Calculated properties

Cu₆PtPd₁₂ in R3̄, No. 148 by RPBE → adsorption energy of H by RPBE -0.46 eV, adsorption energy of OH by RPBE 0.58 eV, adsorption energy of H less that of OH by RPBE -1.04 eV
Cr₃TiGe₂C₂ in P3m1, No. 156 by DFT-PBEsol → bulk modulus 202 GPa